First-principles data

- α-quartz SiO$_2$ in P3$_2$21, $\mathrm{F_{i}}$–$\mathrm{Mg_{Si}}$ complex, charge -2, spin 1/2, about C1 symmetry, nucleus: O with 2 Si at 1.59 to 1.69 Å, 2.34 Å from the atom with the most spin: PBEsol on HSE06 geometries isotropic ¹⁷O HFCC -8.09 MHz, anisotropic ¹⁷O hyperfine coupling constant b (A∥ = a + 2b) -14.8 MHz, e²qQ/h for ¹⁷O -4.12 MHz, N↑ − N↓ in the atom's Voronoi cell 0.086 electrons
- HCl adsorbed on the hydroxylated α-Al$_2$O$_3$ (0001) surface (15.3 bridging OH nm⁻²), coverage 0.73 per nm², reacted: split into Cl (unbound) and H (on O), 1 Cl-H bond opened: rev-vdW-DF2//r²SCAN+rVV10 (remark: not checked against measurements; other products may be lower) adsorption energy with surface reaction, referenced to the gas-phase molecule (exothermic negative) -0.98 eV
- dissociative ionization of gaseous Nb(OH) to Nb + OH⁺ + 2 e⁻ by electron impact: B2GP-PLYP-D3(BJ)//ωB97X-D3(BJ) (remark: not checked against measurements) reaction threshold energy from thermochemistry at 0 K 17.71 eV
- otherwise hydrogen-terminated Si(001)-2×1 surface, reaction GeH3Cl(g) → GeH3* + Cl* (dissociative adsorption) at the two atoms of one dimer (bare Si and bare Si), periodic cell with a 2.36 nm² cross section: r²SCAN+rVV10 ZPVE correction to ΔE‡ referenced to the adsorbed reactants -0.01 eV, ZPE contribution to the barrier height measured from the separated reactants 0.01 eV, ΔE$_{ZPE}$ for reactant adsorption before reaction 0.02 eV, zero-point correction to the reaction energy (from the separated reactants to the product) 0.02 eV
- amorphous phase of In-Ga-Zn-O with 3:1:1 cation stoichiometry, O atom (bonded to 2 In and 1 Ga; 3.85 Å from the defect) at interstitial H (charge -1; as a hydroxyl; nearest metals In at 2.7 Å, In at 2.7 Å, In at 3.0 Å, In at 3.3 Å and In at 3.5 Å): r2SCAN meta-GGA (remark: such values missed their lab check; a learned potential made the glass; it may ionize in a larger cell; metals trap two of the electrons, and in HSE06 such forms are almost never as stable as charge +1) C_Q (e²qQ/h) of ¹⁷O 3.39 MHz, asymmetry parameter η of the electric field gradient tensor 0.73
- In in I4/mmm: TASK (remark: not checked against measurements) ρ₀λ product along a (constant mean free path approximation) 7.52 ×10⁻¹⁶ Ω m², ρ₀λ product along c (constant mean free path approximation) 7.22 ×10⁻¹⁶ Ω m², direction-averaged ρ₀λ product (constant mean free path approximation) 7.42 ×10⁻¹⁶ Ω m²
- stepped Mo(110) with a single Mo adatom and a close-packed step having Ni at every second edge position: DFT (PBEsol) (remark: the adatom is metastable, as it's lower once it enters or rearranges the surface; the added element's arrangement is assumed) distance to the nearest Mo atom at the step's foot 2.38 Å, Bader charge at the step's foot -0.07 e, Hirshfeld spin moment, absolute value, at the step's foot 0.00 μB
- amorphous indium gallium oxide with an atomic In:Ga ratio of 1:5, Ga atom (bonded to 4 O at 1.81 to 1.88 Å) (the lower in coupling of 2 such), defect-free quenched configuration #2: HSE06 on r²SCAN geometries (remark: such values missed their lab check; a learned potential made the glass) quadrupole interaction constant C_Q of the ⁷¹Ga nucleus -19.0 MHz
- near-interface Ga dangling bond with three N back-bonds at Al$_2$O$_3$/Al$_{0.25}$Ga$_{0.75}$N(0001), 0.9 Å into the Al0.25Ga0.75N from interface 1, the Ga face, (0001), of Al0.25Ga0.75N against Al2O3, total charge 0, reaction: Ga• + HF → Ga-F + H: r²SCAN+rVV10 (remark: one path at one site in one model; the released atom ends up bonded, not free; the reactants have a lower arrangement; not checked against measurements) initial-state energy on the reaction path, measured from the bare neutral dangling bond and isolated HF 0.06 eV
- amorphous In-Ga-Zn oxide (In:Ga:Zn = 1:1:2), O atom (bonded to 2 In, 1 Ga and 1 Zn; 3.15 Å from the defect) at an O vacancy (charge +2; the missing O was bonded to 1 In, 1 Ga and 2 Zn; nearest metals Zn at 1.7 Å, In at 2.3 Å, Ga at 2.5 Å, Zn at 3.1 Å and Zn at 3.3 Å): HSE06 on r²SCAN geometries (remark: such values missed their lab check; a learned potential made the glass; includes a lasting rearrangement of the glass; the sign means little, as η is near 1) C_Q (e²qQ/h) of ¹⁷O -4.24 MHz
- diamond (C), $\mathrm{Cl_{i}}$, at the global minimum of its migration energy profile: HSE06 hybrid DFT (remark: the same calculation in r2SCAN missed its lab check) lowest eigenvalue of the elastic dipole tensor in charge state +1, with the Fermi level at the VBM (positive for lattice expansion) 24.4 eV, P$_2$ (principal elastic dipole components ordered P$_1$ ≤ P$_2$ ≤ P$_3$, positive = expansive), q = +1, E$_F$ = E$_{VBM}$ 35.2 eV, maximum principal elastic dipole, charge +1, E$_F$ − E$_{VBM}$ = 0 (positive for expansion) 96.6 eV
- gas-phase NiCl$_2$(OH$_2$) fragmenting into NiCl(OH$_2$) and atomic chlorine: PBE0-D3(BJ)//ωB97X-D3(BJ) (remark: not checked against measurements) D_0 3.43 eV